DFT results

AlAuBa$_{2}$O$_{4}$ (P4/mmm) | PBEsol (remark: doubtful) | harmonic mean of the directional hole effective masses: 1.447 m_e